Calculations on Sn₃PdInNi₆Sb (Pmm2) with r2SCAN+rVV10 (remark: doubtful: it includes the strain energy of another functional's geometry) yield an E_mix (ref. Ni₆In₂Sn₃Sb and Ni₆Pd₂Sn₃Sb, both Pmm2) of -12.39 meV/atom.